With DFT-LDA, we obtain for a (100) film of RuB2 (about 7 Å thick, with Ir for the outermost Ru) a work function of 5.5 eV.

With DFT-LDA, we obtain for the (110) surface of CdSe (Fm-3m) (8.0 Å film) a work function of 5.2 eV.